The reaction [C2H2N3]* + MoO2Cl2 → Cl* + [C2H2N3]MoO2Cl* at a full inhibitor layer of 1,2,4-triazole (bound by triazole → C2H2N3* + ½ H2; 5.6 per nm²), less one molecule per cell, on bare TiN(100) (1.78 nm² cell, gas at 10 Pa) was studied in transition-state theory on optB88-vdW//r²SCAN+rVV10 (remark: not checked against measurements; in the adsorbed product the ligand only bridges to the surface; the product can fall back, so it assumes a further step that takes 1 s; with estimated vibrations), where its log10 of the net rate per site in s⁻¹ at 250 °C, ignoring competing reactions equals 1.8, its log10 of the net rate per site in s⁻¹ at 400 °C, ignoring competing reactions equals 1.1 and its log10 of the net rate per site in s⁻¹ at 550 °C, ignoring competing reactions equals -1.1. The reaction Ru(C6H6)(chd) → C12H13Ru* + H* (by C-H scission; Ru(C6H6)(chd) = (benzene)(1,3-cyclohexadiene)ruthenium) at a full inhibitor layer of acetylacetone (enol) (bound by Hacac → C5H7O2* + ½ H2; 2.5 per nm²), less one molecule per cell, on bare Ru(0001) slab (1.57 nm² supercell, gas pressure 10 Pa) was studied in transition-state theory on optB88-vdW//r²SCAN+rVV10 (remark: not checked against measurements; a spectator ligand has slipped on or left its metal; assumes that the H is carried off; its electronic state is in doubt; with estimated vibrations), where its log10 of the net rate per site in s⁻¹ at 150 °C, ignoring competing reactions equals 0.6, its log10 of the net rate per site in s⁻¹ at 250 °C, ignoring competing reactions equals 0.2 and its log10 of the net rate per site in s⁻¹ at 350 °C, ignoring competing reactions equals 0.0. The reaction N-H* + HfCl4 → N-HfCl3* + HCl at a full inhibitor layer of 1,2,4-triazole (bound by triazole + NH2* → C2H2N3* + NH3; 3.4 per nm²), less one molecule per cell, on NH2/NH-terminated amorphous Si3N4 (4.3 NH2/nm², 4.3 NH/nm²) (1.16 nm² supercell, gas pressure 10 Pa) was studied in transition-state theory on HSE06-D3(BJ)//r²SCAN+rVV10 (remark: not checked against measurements; an unconfirmed saddle; its edge-sharing tetrahedra may be unusually reactive; one patch of a glass that a learned potential made; the slab has a lower form; with estimated vibrations), where its log10 of the net rate per site in s⁻¹ at 150 °C, ignoring competing reactions equals -13.8, its log10 of the net rate per site in s⁻¹ at 250 °C, ignoring competing reactions equals -8.7 and its log10 of the net rate per site in s⁻¹ at 350 °C, ignoring competing reactions equals -5.3. The reaction Mo(MeCp)(CO)2(NO) → Mo(CO)2(NO)* + MeCp* (opening one of the surface's Si-Si bonds; Mo(MeCp)(CO)2(NO) = dicarbonyl(methylcyclopentadienyl)(nitrosyl)molybdenum) on Si(100)-(2×1), with one H on each dimer atom (1.18 nm² cell, gas at 10 Pa) was studied in transition-state theory on HSE06-D3(BJ)//r²SCAN+rVV10 (remark: r2SCAN+rVV10 missed its lab check on sticking probabilities; a lower path may exist; the product can fall back, so it assumes a further step that takes 1 s; with estimated vibrations), where its log10 of the net rate per site in s⁻¹ at 150 °C, ignoring competing reactions equals -31.8, its log10 of the net rate per site in s⁻¹ at 250 °C, ignoring competing reactions equals -28.4, its log10 of the net rate per site in s⁻¹ at 350 °C, ignoring competing reactions equals -26.1 and its log10 of the net rate per site in s⁻¹ at 450 °C, ignoring competing reactions equals -24.4.